Calculated properties

We ran PBEsol + non-self-consistent spin-orbit coupling on rescaled r2SCAN geometries on a free-standing 2.95 nm thick (001) film of NbAs (I41md) (20 atomic layers, unlike faces with the top one Nb-terminated, with 8.3 F atoms/nm² adsorbed in an ordered layer on the top face, 300 K, current along the more conductive in-plane <100> axis) (remark: not checked against measurements) and found that its ballistic electrical conductance per unit width with a rigid -0.2 eV shift of the Fermi level is 14.1 G₀/nm, its ballistic electrical conductance per unit width with a rigid -0.1 eV shift of the Fermi level is 12.0 G₀/nm, its ballistic electrical conductance per unit width with a rigid +0.1 eV shift of the Fermi level is 6.10 G₀/nm and its ballistic electrical conductance per unit width with a rigid +0.2 eV shift of the Fermi level is 6.19 G₀/nm.
We ran ωB97X-D3(BJ) on the gas-phase ligand exchange Zr(CH3)Cl3 + Al(CH3)3 → Zr(CH3)2Cl2 + Al(CH3)2Cl and found that its reaction entropy change ΔS at 298 K and a pressure of 1 bar is 18.5 J/(mol K) and its ZPE contribution to the enthalpy of reaction is -2.6 kJ mol⁻¹.
When tetragonal (P4mm) PbZr₀.₅Ti₀.₅O₃(001) sandwiched between short-circuited Rh(001) electrodes (16 cation planes thick, ending in (Zr,Ti)O2 below and PbO above, ordered alloy, fcc Rh strained to fit the film, single domain, polarized away from the top interface, at the interface that the polarization points away from) is calculated with r2SCAN+rVV10 (remark: not checked against measurements; the electrode is strained by up to 6.0%; an interface reacted), the distance between the film's outermost cation plane and the first electrode plane is 2.63 angstrom, the buckling Δz of the first electrode plane is 0.52 angstrom, the areal charge density σ of the nearer electrode half from Bader analysis is 1.94 e/nm², the mean Bader charge q_Bader of the film's outermost O is -1.06 e and the furthest extent of the film's oxygen beyond its last cation layer towards the electrode is 1.48 angstrom.
We ran r2SCAN meta-GGA on a Ga atom (bonded to 5 O; 3.25 Å from the defect) at an O vacancy (charge 0; the missing O was bonded to 2 In and 2 Ga; nearest metals Ga at 1.6 Å, In at 1.8 Å, In at 2.5 Å, Ga at 2.8 Å and Zn at 2.9 Å) in amorphous In-Ga-Zn oxide (In:Ga:Zn = 2:3:1) (remark: not checked against measurements; a learned potential made the glass; with the core hole its sign may differ) and found that its initial-state ΔBE(Ga 1s) vs. the Ga mean in the defect-free film is 0.20 eV and its initial-state Ga 1s core-level shift (CLS) from the same atom's binding energy in the pristine structure is 0.16 eV.
We ran PBEsol on HSE06 geometries on a Nb dopant on an Al site in corundum (Al₂O₃) (charge -1, spin 3/2, about C3 symmetry, nucleus: Al with 6 O at 1.87 to 1.98 Å, 2.68 Å from the atom with the most spin) and found that its ²⁷Al quadrupolar coupling constant is 1.60 MHz and its atomic spin population (Voronoi partitioning) is 0.019 electrons.
We ran RPBE ΔSCF on r2SCAN+rVV10 geometries on a C atom (bonded to 3 H and Si; one of 2 alike) of intact adsorbed SiMe2Cl2 on bare NiSi(010), in the setting Pnma, whose b is the shortest axis (coverage 0.89 per nm²) (remark: its lab check passed, but had no case like this; the thin slab distorts; the surface is metastable, as it has a lower form; at best metastable, as a reacted form is lower; the hole is probably overscreened in this small cell) and found that its C 1s BE (vs. EF, one-point calibration to experiment) is 285.02 eV.
We ran r2SCAN+rVV10 on a shorted capacitor of tetragonal (P4mm) BaTiO3 (001) on SrO-ended SrRuO3(001) and under Ir(001) (17 cation planes thick, ending in TiO2, cubic perovskite SrRuO3 and fcc Ir strained to fit the film, abrupt single-domain model, polarized away from the top interface, planes counted from the interface that the polarization points away from) (remark: not checked against measurements) and found that its out-of-plane component of the cation–anion relative polar displacement for cation layer 1 is 0.03 angstrom, its out-of-plane component of the cation–anion relative polar displacement for cation layer 2 is 0.14 angstrom, its out-of-plane component of the cation–anion relative polar displacement for cation layer 3 is 0.12 angstrom, its out-of-plane component of the cation–anion relative polar displacement for cation layer 4 is 0.12 angstrom, its out-of-plane component of the cation–anion relative polar displacement for cation layer 5 is 0.13 angstrom and its out-of-plane component of the cation–anion relative polar displacement for cation layer 6 is 0.11 angstrom.
When the band of the O-H stretch of weakly hydrogen-bonded OH bonded to three La (the lower in wavenumber of 2 such; one mode per cell) at the reacting site after the step O-H* + HfCl4 → O-HfCl3* + HCl on hydroxyl-covered (0001) facet of hexagonal-phase La₂O₃ (10.0 OH/nm²) (simulation cell of 1.2 nm²) is calculated with DFT (PBEsol) (remark: not checked against measurements; one of several forms of this termination; the product may have lower forms; rough, from few k-points), the integrated IR absorption intensity per cell, summed over both in-plane polarisations is 280 km/mol.
We ran HSE06 hybrid DFT on a Sc vacancy in bixbyite Sc₂O₃ (scandium site having 6 oxygen neighbours, mean distance 2.12 Å, excess of spin-up over spin-down worth 1 μB at charge +2 and 0 μB at charge +1) (remark: the same atoms are lower as another defect; the spin is unsure; may be a broken-symmetry spin state; such barriers missed their lab check, and real ones can be far lower) and found that its classical activation energy for hole capture at charge +1, from the CC diagram is 0.05 eV and its Eb (Marcus), hole capture, q = +1 is 0.05 eV.
We ran harmonic transition-state theory on r2SCAN+rVV10//rev-vdW-DF2 on the reaction Si2Cl6* → SiCl2SiCl3* + Cl* on Si-terminated tetragonal MoSi2(112) precovered with 16.9 Si per nm² (1.24 nm² cell) (remark: the same calculation in rev-vdW-DF2 missed its lab check on clean surfaces' barriers; the surface itself rearranges; the layer rearranges into a lower form than its reference; the layer has a lower arrangement that the search missed; counts from the reactant's rearranged layer; DFT didn't follow the whole path; may be too fast, as any rise to the separated fragments isn't counted) and found that its log10(kf/s⁻¹) at 200 °C is 9.6, its log10(kf/s⁻¹) at 300 °C is 10.0 and its log10(kf/s⁻¹) at 400 °C is 10.3.
When Nb/Rh(111) (single adatom, B step, triangular microfacet) is calculated with DFT (PBEsol) (remark: the adatom is metastable, as it's lower once it enters or rearranges the surface), the step attachment energy at the ascending step edge, relative to the terrace (negative if bound to the step) is -0.890 eV.
We ran r2SCAN+rVV10 on monoclinic (P21/c) HfO2 with La on 6.25% of the cation sites and Ta on 6.25% of the cation sites (clamped to the polar phase's (001) plane at +2% biaxial strain, in its own lowest orientation, one quasi-random Hf28La2Ta2O64 cell) and found that its mean interatomic distance from La to its bonded neighbors is 2.350 angstrom and its mean interatomic distance from Ta to its bonded neighbors is 2.034 angstrom.
We ran LAK on r2SCAN geometries on a Zn atom (neighbours O at 1.92 and 2.05 Å; H at 1.77 Å; nearest metal Zn at 2.35 Å; 1.53 Å from the defect) at an O vacancy with one H 2.6 Å away (charge -1; as H on metal; the missing O was bonded to 1 Ga and 2 Zn; the metals nearest to the vacant site are Zn at 1.4 Å, Zn at 1.5 Å, Zn at 1.8 Å, Ga at 2.5 Å and Zn at 2.9 Å) in amorphous oxide of Ga and Zn in the atomic ratio 1:5 (remark: such values missed their lab check; a learned potential made the glass; it may ionize in a larger cell; metals trap two of the electrons, and in HSE06 such forms are almost never as stable as charge +1; the sign means little, as η is near 1) and found that its ⁶⁷Zn NMR quadrupolar coupling parameter C_Q is -20.1 MHz and its quadrupolar asymmetry is 0.90.
We ran r2SCAN+rVV10 on GeH₄ adsorbate on bixbyite Y₂O₃(111) bearing 3.1 bridging F per nm² from fluorination (associative (non-dissociative) adsorption at 0.52 nm⁻²) and found that its E_def,surf is 0.01 eV, its adsorbate distortion energy is 0.00 eV, its adsorbate-surface interaction energy relative to the deformed fragments is -0.47 eV, its nonlocal vdW term of the adsorption energy is -0.19 eV, its ΔZPVE upon adsorption is 0.04 eV and its maximum harmonic frequency of the adsorbate is 2197 1/cm.
When interstitial hydrogen near the 4H-SiC(112̄0)/SiO₂ interface (1.5 Å from interface 1 inside 4H-SiC, 1 C + 1 Si bonds in charge state +1, 2 Si bonds in charge state -1) is calculated with HSE06 hybrid DFT (remark: one site in one model), the total spin moment in charge state -1 is 0.00 μ_B, the d(H–Si), shortest bond of the H atom, q = -1 is 1.676 angstrom and the intrinsic atomic orbital charge, H atom, q = -1 is -0.29 e.
We ran one-shot HSE06 on r2SCAN+rVV10 orbitals and geometries on an M-phase (P21/c) ZrO₂ (1̄11) film with 6 layers of metal ions and vacuum on both sides (unpassivated, 44 Å² surface cell containing 1 Ca_Zr and 1 oxygen vacancy, dopants mid-slab) (remark: not checked against measurements) and found that its solution energy per Ca, taking up rock-salt CaO and giving off monoclinic ZrO₂ is 1.336 eV per Ca.